tetragonal Pd-Pt-Ni-Sn compound PdPtNi2Sn4 in P4mm
functional: r2SCAN
volume: 18.1 Å³ per atom

trigonal SrMgZnSb2O8 in P3
functional: r2SCAN
volume: 17.2 Å³ per atom

Pd2Au5Ag2 in C2/m
functional: EAM (force field)
volume: 16.3 Å³ per atom

Ag4Fe2Sn2Se7S in Pm
functional: PBEsol
remark: not the ground state
volume: 24.9 Å³ per atom

tetragonal Hf-Co-Au compound Hf2Co2Au in P4/mbm
functional: PBEsol
volume: 15.4 Å³ per atom

LaNi2SbC in Cmcm
functional: PBEsol
volume: 16.4 Å³ per atom

CaMgAgGaSe4 in I-4
functional: HSE06
volume: 27.9 Å³ per atom

monoclinic TaTi2SnS8 (tantalum titanium tin sulfide) in P2/m
functional: r2SCAN+D3(BJ)
volume: 20.2 Å³ per atom

tetragonal Na2GaAlO4 (sodium gallium aluminum oxide) in I-4
functional: MACE-MPA-0 (machine-learned potential)
volume: 13.2 Å³ per atom

tetragonal Y-Sc-Rh-Pt compound YScRhPt in P4mm
functional: PBEsol
volume: 18.3 Å³ per atom

orthorhombic Cu-Sn-Bi compound Cu4Sn3Bi in Pmm2
functional: r2SCAN
volume: 19.4 Å³ per atom

tetragonal Zr3TiN4H4 in I4mm
functional: PET-MAD-S 1.6 (machine-learned potential)
volume: 11.3 Å³ per atom